Calculated properties

Ge3Si5 in R3m | GGA-PBEsol (remark: without LO-TO splitting) | ω_max(Γ): 487 cm^-1
rhombohedral Hg2Zn3Se4Te in R3m, #160, +1% (0001) biaxial strain | r2SCAN meta-GGA (remark: without LO-TO splitting) | ω_max(Γ): 227 cm^-1
rhombohedral Cu4Ni2Sn3Sb3 in R32, #155, +3% (11-20) biaxial strain, out-of-plane dimension fixed | GGA-PBEsol (remark: without LO-TO splitting) | ω_max(Γ): 209 cm^-1
orthorhombic Sn2Pb2CGe3 in Pmm2, #25 | r2SCAN meta-GGA (remark: without LO-TO splitting) | ω_max(Γ): 403 cm^-1